[hybrid DFT (HSE06)] an O vacancy near the interface of amorphous La2O3 on amorphous HfO2, 1.5 Å into the amorphous La2O3 from interface 2, at a site bonded to 1 Hf + 2 La (remark: one site in one model; the glass itself may hold the carrier; this method missed its lab check; includes rebonding): optical (vertical) transition level ε_opt(+1→0) with respect to the valence band maximum of amorphous La₂O₃ = 4.88 eV, E_relax after vertical transition (+1 → 0) = 0.89 eV, optical (vertical) transition level ε_opt(0→+1) with respect to the valence band maximum of amorphous La₂O₃ = 2.97 eV, E_relax after vertical transition (0 → +1) = 1.02 eV, configuration coordinate displacement ΔQ for the +1/0 transition = 12.3 amu^½ Å